First-principles data

* clean (0001)-oriented α-Al$_2$O$_3$ surface, surface Al atom (bonded to 6 O; 0.7 Å below the adsorbate-free surface's top heavy atom) beside the adsorbed product of the step SiMe3Cl → SiMe3* + Cl*, adsorbed at a surface density of 0.73 × 10¹⁴ per cm²: r2SCAN+rVV10 (remark: the product may have lower forms) length of the shortest aluminum–oxygen bond 1.73 Å, largest bond length d(Al–O) 2.14 Å